First-principles data

Compound, Space group, Case, Functional, Remark, Result
LaAuSi, "P-6m2, No. 187", "Y substituting for La (Y_La), substituted fraction x = 1/8", vdW-DF-cx, doubtful: it includes the strain energy of another functional's geometry, substitution energy 0.09 eV
SrAg2Te2, P-3m1, "(10-11) surface, 3.5 Å film", HISS, -, calculated bandgap energy 2.09 eV